Simulation summary

According to ωB97M-V//ωB97X-D3(BJ), the gas-phase dissociative electron attachment e⁻ + Nb(NtBu)F → NbF + NtBu⁻ (remark: not checked against measurements) has a 0 K thermochemical threshold energy of 4.94 eV.

At the CCSD(T)//ωB97X-D3(BJ) level, the gas-phase dissociative electron attachment e⁻ + EtCOMe → CH3CHC(O)CH3⁻ + H (parent molecule: 2-butanone) (remark: not checked against measurements) shows a 0 K thermochemical threshold energy of 2.34 eV.